Computed values

Within HSE06//r2SCAN+rVV10, the reaction OH(surface) + 1/2 F2(g) → F(surface) + 1/2 O2(g) + 1/2 H2(g) on α-quartz SiO2(10-10) with 7.6 vicinal silanols per nm², after replacing 2.3 OH per nm² by F (1.31 nm² cell) (remark: not checked against measurements) is found to have a cumulative average reaction energy up to this coverage, starting from zero of -0.50 eV.
GaSb (space group F-43m) (under a constant hydrostatic pressure of 4 GPa, in tension along [100], other stresses relaxed, stress and strain counted from the hydrostatic state) was studied in r²SCAN, where its transverse strain ε⊥ orthogonal to [010] and the load under an applied tensile strain of 1% equals -0.3 %, its transverse strain ε⊥ orthogonal to [010] and the load under an applied tensile strain of 2.5% equals -0.8 %, its transverse strain ε⊥ orthogonal to [010] and the load under an applied tensile strain of 5% equals -1.6 %, its transverse strain ε⊥ orthogonal to [010] and the load under an applied tensile strain of 7.5% equals -2.3 %, its transverse strain ε⊥ orthogonal to [010] and the load under an applied tensile strain of 10% equals -2.9 % and its transverse strain ε⊥ orthogonal to [010] and the load under an applied tensile strain of 12.5% equals -3.4 %.
As on Ge's site next to a vacancy of Ge in diamond-cubic Ge (space group Fd-3m) (at the measured lattice, charge -2, spin 1/2, about Cs symmetry, nucleus: Ge with 3 Ge at 2.48 to 2.53 Å, with the most spin, mean of 2 alike) was studied in HSE06 (remark: probably depends on the cell's size; sensitive to the k-mesh), where its integrated spin magnetization in the atom's Voronoi volume equals 0.166 electrons, its integrated s spin density inside the atomic PAW sphere equals 0.048 electrons and its PAW-sphere p spin population of the atom equals 0.062 electrons.
the reaction Ni(tmeda)Cl2* + O* → Ni(CH3N(CH3)CH2CHN(CH3)CH3)Cl2* + OH* on Ni(111) (tmeda: tetramethylethylenediamine) was studied in harmonic transition-state theory on optB88-vdW//rev-vdW-DF2 (remark: the same calculation in rev-vdW-DF2 missed its lab check on barriers; the barrier may be far too high, as the path may not begin at the reactant's lowest pose; only an estimate, as no saddle converged), where its log10 of the forward rate constant in site⁻¹ s⁻¹ at 200 °C and unit coverages equals -6.7, its log10 of the forward rate constant in site⁻¹ s⁻¹ at 300 °C and unit coverages equals -3.4, its log10 of the forward rate constant in site⁻¹ s⁻¹ at 400 °C and unit coverages equals -1.0 and its lg(k_rev/s⁻¹) at 300 °C, site-normalised, unit coverages equals -7.4.
Within r²SCAN, an O atom (of a hydroxyl; neighbours Ga at 1.89 Å (which has 5 O), Ga at 1.90 Å (4 O); H at 1.002 Å; 1.0 Å from the defect) at interstitial H (charge -1; as a hydroxyl; nearest metals Ga at 2.3 Å, Ga at 2.4 Å, Ga at 2.6 Å, Ga at 2.7 Å and Ga at 2.8 Å) in amorphous In-Ga-Zn oxide (In:Ga:Zn = 1:4:1) (remark: not checked against measurements; a learned potential made the glass; metals trap two of the electrons, and in HSE06 such forms are almost never as stable as charge +1; includes a lasting rearrangement of the glass; without the cell's charged background, about 0.2 eV higher per unit of positive charge; with the core hole its sign may differ) is found to have an initial-state chemical shift of the O 1s binding energy from its mean in the defect-free film of 1.10 eV and a ΔEB(O 1s, initial state) with respect to the same site in the defect-free cell of 0.60 eV.
Within rev-vdW-DF2, an ordered monolayer of the thiol C6H5F9S (R-SH → RS* + H*, R = 1H,1H,2H,2H-perfluorohexyl, H* on a surface anion) on bare rutile SnO2(110) (1.86 molecules per nm², 2 per cell) (remark: this kind of calculation missed its lab check; sensitive to the slab's thickness; such changes were mostly too negative) is found to have a ΔWF upon coating (vacuum-level offset, band bending not included) of -0.57 eV.
Fd-3m Ge_(1−x)Mg_x with x = 1.56% (6.8×10²⁰ substitutional Mg atoms per cm³) (periodic array of neutral dopants, at the undoped r2SCAN lattice, no spin-orbit coupling, conduction band edge taken at L) was studied in TASK on r2SCAN geometries (remark: the same calculation in HSE06 missed its lab check; the band edge that is followed isn't the host's outermost in this method), where its theoretical change in Eg on adding as many holes to the undoped host in jellium equals 0.017 eV.
Within HSE06, Pt on Al's site in α-Al2O3 (space group R-3c) (with the pure elements as reservoirs) (remark: an unsure finite-size correction; a hybrid suits this metal reservoir poorly; not checked against measurements) is found to have a defect formation energy of the -5 charge state for EF at the valence band edge of 41.07 eV.
Within r2SCAN + one-dimensional multiphonon theory with HSE06 coupling, a Co_Ga center in monoclinic Ga2O3 (on the Ga site with 6 O neighbours at a mean 2.00 Å, net spin 0 μB at charge 0 and 1 μB at charge -1, in a metastable form at charge -1) (remark: the spin is unsure; a lower electronic state was found; a real capture probably passes through an excited state; the host also self-traps holes; other routes probably dominate; such values missed their lab check badly, and real capture can be far faster) is found to have a direct multiphonon hole capture cross-section at 300 K, charge state -1 of 8.2e-21 cm².
gaseous SrCp2 (name: bis(cyclopentadienyl)strontium) was studied in binary-encounter-Bethe (BEB) theory on G0W0 levels//ωB97X-D3(BJ) (remark: not checked against measurements), where its 70 eV total electron ionisation (EI) cross-section equals 28.4 Å², its 100 eV total electron ionisation (EI) cross-section equals 27.1 Å², its 200 eV total electron ionisation (EI) cross-section equals 20.9 Å², its 500 eV total electron ionisation (EI) cross-section equals 12.0 Å² and its 1000 eV total electron ionisation (EI) cross-section equals 7.21 Å².
Within rev-vdW-DF2, the reaction Al(Me-amd)* → Al* + Me-amd* on Co(0001) (Me-amd: N,N'-dimethylacetamidinate) is found to have an Al-N separation at the saddle point for the dissociating bond of 2.78 Å, a magnitude of the imaginary frequency at the transition state in the rigid-slab approximation of 98 cm-1, a transition-state net Bader charge of the adsorbate of 0.35 e and a ΔZPE‡ (forward) of -0.02 eV.
The recoil ejection of OH from the surface of HF-dosed clean amorphous HfO2, 2.5 HF/nm² (kick along the outward normal to the group OH as a whole, which has 3 O-Hf bonds to the surface and whose O lies 1.76 Å below the highest atom, 1.19 nm² cell at 0 K) was studied in r²SCAN (remark: not checked against measurements; a learned potential made the glass), where its unrelaxed removal energy of neutral OH (all atoms fixed) equals 6.33 eV.
Within r2SCAN+rVV10, the etch step *ReF4 + *F → ReF5(g) (the Re is an adatom, and takes F from the terrace) on Re(0001) with 8.6×10¹⁴ cm⁻² F adsorbed on the terrace (1.05 nm² cell) (remark: not checked against measurements; the open-shell product is less sure; the reference surface relaxed to a lower form; the surface rearranged as it relaxed) is found to have an overall barrier including desorption (largest rise from any state to a later one) of 3.77 eV.
a free-standing HfO2 slab (parent phase: monoclinic P21/c, orientation: (111), cation layers: 6) (bare, doped with 2 La for Hf and 1 O vacancy per 49 Å² cell, dopants in the second cation layer) was studied in PBEsol on r2SCAN+rVV10 geometries (remark: not checked against measurements), where its La dissolution energy from hexagonal-phase La2O3, with monoclinic HfO2 as by-product equals 0.171 eV per La and its doping-induced shift of the dopant-side vacuum level relative to the far-side vacuum level equals -0.81 eV.
A Mn_Al center in AlTa2C (space group P63/mmc) was studied in PBEsol on r2SCAN geometries (remark: not checked against measurements), where its Mn impurity formation energy, referenced to bulk Mn and bulk Al equals 1.31 eV.
Within RPBE, fcc Au symmetric tilt Σ5 (310)/[001] GB with S solute (one solute atom per 0.54 nm²) (remark: the same calculation in r2SCAN missed its lab check) is found to have an energy change on moving the solute from a substitutional site in bulk Au to the most stable segregation site of -0.72 eV.